Simulation summary

hexagonal Co3 Pd1 [#187] by PBEsol => formation energy per atom 0.09 eV per atom
tetragonal Au2 Se4 Sn1 Zn1 [#121] by LDA (remark: doubtful: it includes the strain energy of another functional's geometry) => E − E(I-4 ordering) 16.53 meV per atom
K2NiO2 [I4/mmm] by WC => largest local spin magnetic moment μ_spin 1.257 Bohr magnetons
tetragonal Bi1 In1 Pt2 Y1 [#129] by PBE (remark: doubtful: it includes the strain energy of another functional's geometry) => formation energy per atom -0.50 eV per atom
rhombohedral S1 Sb2 Te2 [#160] by PET-OMat-S+D3(BJ) (machine-learned potential) => formation energy per atom -0.17 eV per atom
cubic Co1 Fe7 [#229] by WC => net magnetic moment μ 2.09 Bohr magnetons per atom
cubic Pd2 Ti1 Zn1 [#225] by PBEsol (remark: without LO-TO splitting) => ω_max(Γ) 216 1/cm
monoclinic ordered Ga0.5Al0.5Sb [#8], ε_[100] = +2.4%, uniaxial by PBEsol => mean atomic volume 29.3 Å³/atom
MgCd2ZnTe4 [Cm] by MACE-MPA-0+D3(BJ) (machine-learned potential) => formation energy per atom -0.46 eV per atom
Se2 Zr1, 2D sheet by LDA => theoretical energy gap 0.26 eV
monoclinic Hf3 Mo1 N2 [#9], in the Hf3ZrN2 lattice by r²SCAN+D3(BJ)-ATM => theoretical energy gap 0.00 eV
hexagonal N1 Zr1 [#194] by PW91 => lowest Γ-point phonon frequency excluding acoustic modes (imaginary reported as negative) 172.8 1/cm
trigonal C1 Ge1 Si2 [#156], under biaxial strain of +0.8% in the (11-20) plane by PBE => unit-cell parameter a 3.495 Å, unit cell dimension c 11.90 Å, crystallographic density Dx 3.741 g/cm^3, ⟨dNN⟩ 2.072 Å, shortest C–X distance (X in the first shell) 1.908 Å, longest C bond length in the first coordination shell 2.103 Å
tetragonal Cl2 Cu2 Mg3 O4 [#139] by LDA => mean density of states in a window of roughly ±0.4 eV centred on EF 0.147 states/eV per atom
orthorhombic Al1 B2 In3 Sb6 [#21] by PBEsol => mean atomic volume 27.3 Å³/atom
WMoSe4 [P-6m2] by rev-vdW-DF2 (remark: without LO-TO splitting) => ω_max(Γ) 343 1/cm
orthorhombic Si4 Ti1 W1 Zr2 [#25] by revPBE => theoretical energy gap 0.00 eV
zinc-blende PbSe by HSE06 => theoretical energy gap 1.09 eV; vs expt.: PbSe (phase not stated): band gap 0.27 eV (bulk)
tetragonal ordered Mg0.5Cd0.5Te [#122], ε_[001] = +3%, uniaxial by PBE => theoretical energy gap 1.38 eV
Al2SeS [P-6m2] by r²SCAN+rVV10 => reciprocal of the direction-averaged inverse hole effective mass 0.530 m_e
Ge2SbAsTe5 [P3m1], -2.4% uniaxial strain along [1-100] by rev-vdW-DF2 => average transverse strain 0.767 %
Li3Bi [P63/mmc] by GLLB-SC => reciprocal of the direction-averaged inverse hole effective mass 0.295 m_e
orthorhombic Mg1 O2 Sr1 [#62] by PET-OMat-S (machine-learned potential) => bulk elastic modulus 99 GPa
orthorhombic Al1 La1 O3 [#74] by r²SCAN+rVV10 => effective mass of electrons 0.63 m_e
hexagonal Cu1 Ni1 [#187] by PET-OMat-S (machine-learned potential) => mean atomic volume 11.2 Å³/atom
rhombohedral C4 Ge1 Si4 Sn1 [#160], under biaxial strain of -0.8% in the (0001) plane by PBE => mean atomic volume 13.2 Å³/atom
trigonal Al1 Ga2 P3 [#156] by PBEsol => effective mass of electrons 0.36 m_e
hexagonal Ge3 Sr1 Zn6 Zr1 [#174] by PET-MAD-S 1.6 (machine-learned potential) (remark: without LO-TO splitting) => ω_max(Γ) 252 1/cm
trigonal Te [P3121], +1.5% shear strain between [1-100] and [11-20] by r²SCAN+D4 => elastic strain energy 0.266 meV per atom, shearing stress 0.165 GPa
TaPd5 [F-43m] by MACE-MPA-0 (machine-learned potential) => Hill-averaged shear modulus GH 67.18 GPa, VRH-averaged elastic modulus E 180.6 GPa, C11 275.1 GPa, C12 152.5 GPa, C44 71.41 GPa
cubic Na3 Nb1 S4 [#217] by PET-OMat-S (machine-learned potential) => lowest Γ-point phonon frequency excluding acoustic modes (imaginary reported as negative) 51.08 1/cm
GeSiO4 [I-4], -3% biaxial strain in the (001) plane, other dimensions held by PBEsol => ⟨dNN⟩ 1.660 Å, shortest Si–X distance (X in the first shell) 1.640 Å, longest Si bond length in the first coordination shell 1.640 Å